Compound, Symmetry, Functional, Remark, Result
Li4CaN2, I4_1/amd, PBE+D3(BJ), doubtful: it includes the strain energy of another functional's geometry, formation energy -0.6 eV atom⁻¹
Ba2ZrTiO6, Fm-3m, GLLB-SC, doubtful, hole effective mass (harmonic mean over directions) 1.497 m_e
AlBN2, P3m1, PET-OMAD-S (machine-learned potential), -, V/N 8 Å^3/atom
MnSe, Fm-3m, DFT-r2SCAN, without LO-TO splitting, top zone-centre optical mode 128 cm^-1